Calculated properties

With PBEsol, we obtain for Ir2AgZn4 (Cmmm) a Debye temperature derived from elastic moduli of 315.1 K.

Calculations on Cu2I4Zn (I-42m) with PBEsol yield a Debye temperature derived from elastic moduli of 162.5 K.